First-principles data

| compound | space group | system | theory | DOS within ~0.4 eV of EF [states/eV per atom] |
|---|---|---|---|---|
| Mg5Zn3 | C2/m | Sn_Zn (next to 8 Mg and 4 Zn), sublattice concentration 1/12 | TM | 0.346 |
| C15 TiCo2 | Fd-3m | - | HSE03 | 0.977 |